First-principles data

Formula, System, Functional, Electron band mass [m0]
BiSb3S6, freestanding sheet, PBE, 0.54